DFT results

crystal & space group & case & theory & strain component in the direction normal to (0001) [%] \\
\hline
Ni₃TeO₆ & #146 & +1% biaxial strain in the (0001) plane & PBEsol & -1.079 \\
PbSi₃C₃Sn & #156 & -0.8% biaxial strain in the (0001) plane & r2SCAN+rVV10 & 0.097 \\
Pt₃Ru₅ & #187 & +1.6% biaxial strain in the (0001) plane & r2SCAN & -1.294 \\
CaCu5-type Co₅Y & - & +2.25% biaxial strain in the (0001) plane & PBEsol & -1.865 \\
W2ReO9 & P-3m1 & +1.6% biaxial strain in the (0001) plane & PBEsol & -1.922 \\
Al₂YLaO₆ & #155 & +1% biaxial strain in the (0001) plane & PBE & -0.463 \\
delta-MoN & #186 & -1.2% biaxial strain in the (0001) plane & PBE & 0.723 \\
SnGe₉Si₆ & #156 & -2.4% biaxial strain in the (0001) plane & PBE & 1.029 \\
TaP & #187 & -1.2% biaxial strain in the (0001) plane & PBE & 0.893 \\
AlB2-type NbB₂ & #191 & +2.4% biaxial strain in the (0001) plane & PBEsol & -1.771 \\
SnSiGe₂ & #156 & -0.8% biaxial strain in the (0001) plane & PBE & 0.312 \\
In₂Sc₂YN₅ & #160 & +1.6% biaxial strain in the (0001) plane & LDA & -0.913 \\
InGaO3 & R-3 & +0.8% biaxial strain in the (0001) plane & PBEsol & -0.687 \\
RuCo2Ni2Si10 & R-3m & -1% biaxial strain in the (0001) plane & PBEsol & 0.675 \\
MnSnO3 & R3c & -2% biaxial strain in the (0001) plane & PBEsol & 2.314 \\
MoNbSe₃Te & #156 & +2% biaxial strain in the (0001) plane & r2SCAN+D3(BJ) & -0.747 \\
TiZrPb₂O₆ & #160 & -0.5% biaxial strain in the (0001) plane & r2SCAN & 0.359 \\
TaNb3N4 & P-6m2 & +1.5% biaxial strain in the (0001) plane & PBE & -0.497 \\
KBBF (Be₂KBO₃F₂) & - & -0.75% biaxial strain in the (0001) plane & PBE & 0.799 \\
WNbS₂Se₂ & #156 & -0.8% biaxial strain in the (0001) plane & PBE+D3(BJ) & 0.209 \\
TiHfS₄ & #164 & -1% biaxial strain in the (0001) plane & PBE+D3(BJ) & 0.356 \\
B₂NP & #160 & -2% biaxial strain in the (0001) plane & LDA & 0.602 \\
SrAl2Si2 & P-3m1 & +3% biaxial strain in the (0001) plane & PBE & -1.705 \\
R8 Ge & R-3 & +1.6% biaxial strain in the (0001) plane & PBE & -0.973 \\
Al₃Ga₃As₅Sb & #156 & -1% biaxial strain in the (0001) plane & PBEsol & 0.521 \\
epsilon-InSe & #187 & -2.4% biaxial strain in the (0001) plane & PBE+D3(BJ) & 1.764 \\
Ga₂TeSe & #187 & +2.4% biaxial strain in the (0001) plane & PBE+D3(BJ) & -1.974 \\
ReMoW₂S₈ & #187 & -1% biaxial strain in the (0001) plane & PBE+D3(BJ) & 0.573 \\
MgGeN2 & R3m & +1.5% biaxial strain in the (0001) plane & PBEsol & -0.585 \\
MnTe & #194 & +1.2% biaxial strain in the (0001) plane & PBEsol & -0.947 \\
MgZnO2 & P3m1 & -1.5% biaxial strain in the (0001) plane & PBEsol & 1.661 \\
MoTaS₄ & #187 & -3.6% biaxial strain in the (0001) plane & PBE+D3(BJ) & 0.962 \\